formula & space group & theory & density ρ [g/cm^3] & E_hull (compound itself excluded from the hull) [meV/atom] & E_coh [eV/atom] \\
\hline
monoclinic Sn₆Cu₃Ir₈Zr₇Sc₃Li₄Sb₄ & #8 & r2SCAN meta-GGA & 9.55 & 44 & 5.30 \\